Computed values

According to r2SCAN+rVV10, MgHf4N5 in I4/m has a magnetic moment per atom of 0.00 μ_B/atom.
According to r2SCANh, scandium carbodiimide in R-3c, rhombohedral has a magnetic moment per atom of 0.00 μ_B/atom.
At the r2SCAN level, PtPbTe in P2₁3, cubic shows a magnetic moment per atom of 0.00 μ_B/atom.
At the HSE06+D3 level, Ag2CdSiSe3S in Cm shows a magnetic moment per atom of 0.00 μ_B/atom.
According to r2SCAN, Hf2Ta2C3 in R-3m has a magnetic moment per atom of 0.00 μ_B/atom.
At the r2SCAN level, Y₂Ce₂O₇ in Fd-3m, cubic shows a magnetic moment per atom of 0.00 μ_B/atom.
According to r2SCAN, Ni₂CoSc₆ in Immm, orthorhombic has a magnetic moment per atom of 0.00 μ_B/atom.
At the r2SCAN level, Zr₃Li₄S₈ in P4₁32, cubic shows a magnetic moment per atom of 0.00 μ_B/atom.
At the r2SCAN level, TaHf₃O in Pm-3m, cubic shows a magnetic moment per atom of 0.00 μ_B/atom.
At the r2SCANh level, Al₁₅Cu₁₆AsSe₁₆S₁₆ in C2, monoclinic shows a magnetic moment per atom of 0.00 μ_B/atom.
According to r2SCAN, Ru₄U₂Dy₃ in I4/mmm, tetragonal (remark: 4f moments left out) has a magnetic moment per atom of 0.26 μ_B/atom.
According to r2SCAN, Hf₃ScN in Pmn2₁, orthorhombic has a magnetic moment per atom of 0.00 μ_B/atom.
At the r2SCAN+rVV10 level, BaPt2P3 in P21/c shows a magnetic moment per atom of 0.00 μ_B/atom.
At the r2SCAN level, Pd₃As in Pnma, orthorhombic shows a magnetic moment per atom of 0.00 μ_B/atom.
According to r2SCAN, IrNb₅Ta₂ in I4/mmm, tetragonal has a magnetic moment per atom of 0.00 μ_B/atom.
At the r2SCAN level, AcTlO₃ in P2₁/m, monoclinic shows a magnetic moment per atom of 0.00 μ_B/atom.